First-principles data

Task: estimate the DFT-LDA result for HgMg2 (100) (Pnma, no. 62) (9.2 Å thick film).
Answer: surface formation energy 1.1 J m⁻²

Task: estimate the r²SCAN result for NiRuSi4 (101) (P4/mmm, no. 123) (6.4 Å thick film).
Answer: WF 5.1 eV

Task: estimate the GGA-PBE result for Al6AsNSb4 (P3m1).
Answer: calculated energy gap 0.0 eV

Task: estimate the WC result for InLi3 (110) (Fm-3m, no. 225) (4.7 Å thick film) (remark: doubtful: it includes the strain energy of another functional's geometry).
Answer: surface formation energy 0.6 J m⁻²

Q: What does optB86b-vdW give for a sheet of C (R-3m) (1 layer)?
A: The cleavage energy Ecl is 0.4 J m⁻².

Task: estimate the HSE result for O-site N (N_O) (next to 1 Co and 3 Cr) in Cr4MgCoO8 (F-43m, no. 216) (6.25% N-doped) (remark: not the ground state).
Answer: calculated widest gap in the density of states around EF 1.963 eV, calculated ε(lowest unoccupied) − ε(highest occupied) 1.466 eV, cell spin magnetic moment 29 μB and maximum local spin moment 2.909 μB

Q: What does GGA-PBE give for Ga3PAs2 (010) (Imm2, no. 44) (12.0 Å thick film)?
A: The average nearest-neighbor distance is 2.413 Å, the z_max − z_min of the slab's atomic positions is 10.50 Å and the minimum atomic pair distance r_min is 2.358 Å.

Task: estimate the RPBE result for α-zirconium monosilicide (100) (13.9 Å thick film).
Answer: WF 2.5 eV